First-principles data

With revTPSS, we obtain for Li₂SrPbN₂ [Fmmm, no. 69] (remark: doubtful: it includes the strain energy of another functional's geometry) an energy of mixing ΔE_mix (reference states: LiSrN and LiPbN, both in space group P42/mmc) of -10.79 meV per atom.